Computed values

* RhNb$_4$Ti$_4$ (I4/mmm), (100)-oriented surface, 9.6 Å film: HSE06 calculated band gap 0.00 eV
* Ta$_3$HfSi$_2$ (Fmm2): r²SCAN+SOC calculated band gap 0.00 eV
* GeS2 (Fdd2), (100) surface, 9.2 Å film: PBEsol calculated band gap 1.60 eV [observed: bulk GeS2 (phase not stated): band gap 3.4 eV]
* palladium(II) selenide (P4$_2$/mmc), (101)-oriented surface, 9.5 Å film: HSE06 calculated band gap 0.63 eV [observed: PdSe (B34, P42/m): band gap 0.2 eV (polycrystal, thermal gap, n-type)]
* LaFAt$_2$ (R3m), free-standing 2D crystal, 4 layers: HSE06+D3 calculated band gap 3.11 eV
* Al$_3$Ni$_3$Co (Imm2), (100)-oriented surface, 4.0 Å film: HSE06 calculated band gap 0.00 eV
* B4PAsBi2 (R3m): HSE06 calculated band gap 0.67 eV
* Pb$_5$GeSe$_6$ (P$\bar{6}$2m): HSE06 calculated band gap 0.36 eV
* PtMnF$_6$ (R$\bar{3}$): HSE12s (remark: not the ground state) calculated band gap 3.34 eV
* Ni$_5$Pt$_2$ (C2/m), (100)-oriented surface, 11.9 Å film: r²SCAN calculated band gap 0.00 eV
* Bi7SbP6Se2 (Cm): HSE06 calculated band gap 0.00 eV
* SnCsSe$_3$ (P$\bar{1}$), (100)-oriented surface, 17.7 Å film: r²SCAN calculated band gap 1.52 eV